Calculated properties

| crystal | space group | system | functional | remark | defect formation energy ΔHD,q (q = +1, EF = EV) [eV] | defect formation energy ΔHD,q (q = 0, EF = EV) [eV] |
|---|---|---|---|---|---|---|
| AlGeP | P3m1 | S on P's site, site 1b at 1/3 2/3 0.08, in the growth that favours it most | r2SCAN with HSE06 band edges | further charges may be stable | 0.05 | 1.30 |